Computed values

Within r2SCAN+rVV10, GeTeSe (Immm, orthorhombic) is found to have a formation energy from the elements of -0.1 eV atom⁻¹.
Experimentally, Pb2Bi2Te5 (P-3m1) has a formation enthalpy of -225 kJ/mol. Pb2Bi2Te5 (P-3m1, trigonal) was studied in r2SCAN+rVV10, where its formation energy from the elements equals -0.3 eV atom⁻¹.
Within DFT (r2SCAN), SrScO(BO3) (Pnma, orthorhombic) is found to have a formation energy from the elements of -3.3 eV atom⁻¹.
Within r2SCAN+U, KCoO2 (P4/nmm, tetragonal) is found to have a formation energy from the elements of -1.4 eV atom⁻¹.
Within r2SCAN+rVV10, Cs2Au2TiTe4 (C222) is found to have a formation energy from the elements of -0.8 eV atom⁻¹.
Within DFT (r2SCAN), La4Cu4O4Se3S (P4mm) is found to have a formation energy from the elements of -2.2 eV atom⁻¹.
Within r2SCAN+rVV10, NdTe2 (P4/nmm, tetragonal) is found to have a formation energy from the elements of -1.5 eV atom⁻¹.
LaSF (P4/nmm) was studied in DFT (r2SCAN), where its formation energy from the elements equals -3.5 eV atom⁻¹.